compound  symmetry  system  method  remark  result
Ti₃Se  #1  -  optPBE-vdW  -  density of electronic states g(E) within roughly 0.4 eV on either side of the Fermi level 0.899 states/eV per atom
Zr₂O  #164  (112̄0) face, 4.9 Å film  PBEsol  -  density of electronic states g(E) within roughly 0.2 eV on either side of the Fermi level 0.808 states/eV per atom
HfIrCoIn  #216  (110) face, 6.7 Å film  HSEsol  -  density of electronic states g(E) within roughly 0.2 eV on either side of the Fermi level 0.347 states/eV per atom; spin polarization around the Fermi energy -6.99 %; highest spin magnetic moment among all atomic sites 1.700 μ_B
Pu₂Rh₂In  #127  -  PBEsol+SOC  -  density of electronic states g(E) within roughly 0.2 eV on either side of the Fermi level 2.434 states/eV per atom; highest spin magnetic moment among all atomic sites 4.399 μ_B; largest orbital moment magnitude on any atom 2.512 μ_B
InGa₃  #99  Cd on the In site (Cd_In), 1 in 8  PBEsol+D3  doubtful: it includes the strain energy of another functional's geometry  energy of substitution -0.04 eV
CrMn₂Si  #225  Ti on the Mn site (Ti_Mn), 1 in 16  PBEsol  -  density of electronic states g(E) within roughly 0.4 eV on either side of the Fermi level 0.863 states/eV per atom
Ni₂AgCu₅  #25  (110) face, 10.4 Å film  r2SCAN+rVV10  -  density of electronic states g(E) within roughly 0.2 eV on either side of the Fermi level 0.546 states/eV per atom
Ni₂PtAgCu₄  #25  -  r2SCAN+rVV10  -  mean atomic volume 12.3 Å³/atom
VIr₂  #141  -  vdW-DF2  -  density of electronic states g(E) within roughly 0.4 eV on either side of the Fermi level 0.878 states/eV per atom; highest spin magnetic moment among all atomic sites 0.001 μ_B
In5GaP4As2  P3m1  neutral As-on-In antisite (site 5 of 5), 36-atom cell, from the pure elements  PBEsol  -  defect formation enthalpy ΔHf 1.70 eV
Y₂BiO₂  #139  Ta on the Bi site (Ta_Bi), 1 in 5  PBEsol  -  energy of substitution 4.82 eV
Ca₂IrCuN  #123  Sb on the Ir site (Sb_Ir), 1 in 6  PBEsol  -  density of electronic states g(E) within roughly 0.4 eV on either side of the Fermi level 0.340 states/eV per atom
Ta₂W₂C₃Si  #12  (010) face, 7.7 Å film  TM  -  E_vac − EF 4.41 eV
YAgHfS₄  #74  Ta on the Hf site (Ta_Hf), 12.5% Ta  HSE06  -  theoretical electronic gap between occupied and empty levels 0.778 eV; total spin magnetic moment of the cell 1 μ_B; highest spin magnetic moment among all atomic sites 0.523 μ_B
PdAgF₆  #2  Cl on the F site (Cl_F) (site 1 of 6), 1 in 36  HSE06  doubtful: it includes the strain energy of another functional's geometry  energy of substitution 1.19 eV
SnSeTe  #11  -  rVV10  -  density of electronic states g(E) within roughly 0.4 eV on either side of the Fermi level 0.300 states/eV per atom
BiAlO3  -  (100) film, about 8 Å thick (on the ordered crystal's own axes)  r2SCAN  -  conduction band minimum below the vacuum level 2.95 eV
two-layer pseudowollastonite (CaSiO₃)  #15  Cu on the Ca site (Cu_Ca) (site 2 of 2), 1 in 6  r2SCAN  -  total spin magnetic moment of the cell 1 μ_B; highest spin magnetic moment among all atomic sites 0.722 μ_B
Ni2AuSn4  R-3m  Zn substituting for Ni, 1 in 8  HSE06  -  density of electronic states g(E) within roughly 0.4 eV on either side of the Fermi level 0.316 states/eV per atom
Hf₃Rh₄In  #166  neutral Hf-on-Rh antisite defect (Hf_Rh) (8-fold site), 32-atom cell  r2SCAN  -  average outward movement of the atoms coordinating the defect site 0.065 Å; largest host-atom relaxation distance 0.102 Å
AuAg4In7  Amm2  neutral Au-on-In antisite (10-fold site), 24-atom cell, from the pure elements  r2SCAN+rVV10  doubtful: it includes the strain energy of another functional's geometry  defect formation enthalpy ΔHf 0.02 eV
RbMgAgTe₂  #119  (100) face, 9.0 Å film  LDA  -  conduction band minimum below the vacuum level 3.23 eV
LiMgCl2Br  P21/m  -  rVV10  -  CBM effective mass 0.36 mₑ
Mn₄Ag₃AuCu₄Al₄  #215  -  PBEsol  -  highest spin magnetic moment among all atomic sites 3.528 μ_B; magnetocrystalline anisotropy energy E_MCA (positive favors an easy axis) 0.000 meV atom⁻¹; uniaxial magnetocrystalline anisotropy constant Ku (positive for easy axis) 0.000 MJ/m³; μ_orb of the most magnetic element 0.004 μ_B; excess enthalpy over a mechanical mixture of F4̄3m MnAuCuAl and F4̄3m MnAgCuAl 1.250 meV atom⁻¹
NaBaHgBi  #216  -  PBEsol  doubtful  mh* (harmonic average over directions) 0.190 mₑ
Y₃WO₇  #20  S on the O site (S_O) (site 2 of 5), 1 in 28  HSE06  -  density of electronic states g(E) within roughly 0.4 eV on either side of the Fermi level 0.001 states/eV per atom
Zr₆CuAs₂  #189  (101̄0) face, 19.2 Å film  r2SCAN+SOC  -  E_vac − EF 3.66 eV
Cd4HgZn3Se8  P3m1  neutral Zn-on-Cd antisite (site 1 of 4), 48-atom cell  HSE06  -  theoretical widest DOS gap near the Fermi level EF 1.143 eV; theoretical electronic gap between occupied and empty levels 1.143 eV
chalcopyrite CuInSe₂  #122  Co on the In site (Co_In), 1 in 10  r2SCAN  -  total spin magnetic moment of the cell 2.015 μ_B; highest spin magnetic moment among all atomic sites 2.302 μ_B
Ca₂AuGa  #38  (010) face, 6.1 Å film  HISS  -  density of electronic states g(E) within roughly 0.2 eV on either side of the Fermi level 0.671 states/eV per atom
ZrSn₂O₆  #162  neutral missing Sn atom (v_Sn), 27-atom cell  PBEsol  -  total spin magnetic moment of the cell 3.998 μ_B; highest spin magnetic moment among all atomic sites 0.371 μ_B
B3N2As  P3m1  neutral B-on-As antisite (site 2 of 2), 48-atom cell  PBEsol  -  density of electronic states g(E) within roughly 0.4 eV on either side of the Fermi level 0.086 states/eV per atom